DFT results

Calculations on CsIO3 (Pmn21) with r²SCAN yield a band gap pressure coefficient of -150 meV/GPa, a calculated hydrostatic deformation potential of the gap (dE_g/dlnV) of 3.44 eV, a calculated V(∂Eg^dir/∂V) of 3.44 eV and a bulk modulus of elasticity of 23.0 GPa.

With r2SCAN+U, we obtain for CaLaFeTiO6 (Pc) a C11 of 313 GPa, a C12 of 126 GPa, a C13 of 132 GPa, a C22 of 285 GPa, a C23 of 119 GPa and a C33 of 301 GPa.

With r²SCAN, we obtain for Zn4Ga7Al (P-3m1) a ρλ figure of merit along the worst transport axis of 14.6 ×10⁻¹⁶ Ω m².

With r²SCAN, we obtain for Sc4Ni13C4 (Cmmm) a spectral extent of optical hyperbolicity of 0.00 eV and an average interband dielectric loss factor ε″ over the 800–2500 nm band of 39.

Calculations on CaYTeSe (R3m) with r2SCAN+rVV10 yield a DOS at EF with SOC of 0.40 per eV per atom.

Calculations on Zr2MnGa2 (P4/mbm) with r²SCAN yield a Zr 4d PDOS at EF (states/eV/Zr atom) of 1.27, a Mn 3d PDOS at EF (states/eV/Mn atom) of 1.08, a Ga 4s PDOS at EF (states/eV/Ga atom) of 0.013 and a Ga 4p PDOS at EF (states/eV/Ga atom) of 0.23.

Calculations on YbNi2Ge2 (I4/mmm) with r²SCAN yield a plasma frequency of 4.61 eV, an rms electron group velocity at EF of 3.91 ×10⁵ m/s, a product of resistivity and mean free path of 9.41 ×10⁻¹⁶ Ω m², a minimum plasma energy ħω_p of 4.42 eV, a plasma frequency along the direction where it is highest of 4.70 eV and a product of resistivity and electron mean free path along the most favourable axis of 8.79 ×10⁻¹⁶ Ω m².

With HSE06, we obtain for gold oxychloride (R-3) a calculated direct band gap of 2.49 eV, a calculated SOC-corrected band gap of 2.41 eV and a calculated min. direct gap (incl. SOC) of 2.50 eV.

Calculations on Y4Co4Al (C2/m) with r²SCAN yield a plasma frequency of 1.65 eV, an rms electron group velocity at EF of 1.69 ×10⁵ m/s, a product of resistivity and mean free path of 33.0 ×10⁻¹⁶ Ω m², a minimum plasma energy ħω_p of 1.51 eV, a plasma frequency along the direction where it is highest of 1.77 eV and a product of resistivity and electron mean free path along the most favourable axis of 29.9 ×10⁻¹⁶ Ω m².

Calculations on C12H10Cl2N6S2Zn (C2/c) with r2SCAN+rVV10 yield a number of electrons in occupied 3d states per Zn atom of 10, an occupied Zn 3d band centre relative to the VBM of -5.65 eV, a number of electrons in occupied 2p states per C atom of 2.7, an occupied C 2p band centre relative to the VBM of -5.18 eV, a number of electrons in occupied 2p states per N atom of 3.8 and an occupied N 2p band centre relative to the VBM of -4.85 eV.

Calculations on Nb2Ir2SnGe (Pm) with r2SCAN + SOC yield a valence-band spin splitting of 5 meV, a valence-band linear Rashba/Dresselhaus spin-splitting coefficient of 0.19 eV Å and a spin splitting of the conduction band of 0.00 meV.

With r²SCAN, we obtain for Pt4B (I41/amd) a V/N of 14.2 Å³/atom.

Calculations on Sr2CuAsP (Pmmn) with r2SCAN+rVV10 yield a lightness in the CIE L*a*b* color space of 60, a CIELAB a* (+ red, − green) of -3, a b* value of -11 and a C* of 12.

Calculations on MgAg4Au (C2/m) with r²SCAN yield a number of electrons in occupied 4d states per Ag atom of 9.9, an Ag 4d-band center vs. EF (occupied states) of -4.97 eV, a number of electrons in occupied 5d states per Au atom of 9.8 and an Au 5d-band center vs. EF (occupied states) of -4.55 eV.

With r2SCAN shifted to the HSE06 gap, we obtain for Cu5O2(PO4)2 (P-1) a threshold energy for direct absorption of 1 per micrometer of 3.58 eV, a calculated E_onset − Eg of 0.17 eV, a threshold energy for direct absorption of 10 per micrometer of 3.72 eV, a direct optical absorption coefficient α at λ = 589 nm of 0.00 per μm and a photovoltaic efficiency limit of a 0.5 μm film from direct optical transitions of 1.0 %.

Calculations on Y2Co3Al9 (C2/c) with r²SCAN yield a density of states at the Fermi energy of 0.41 per eV per atom.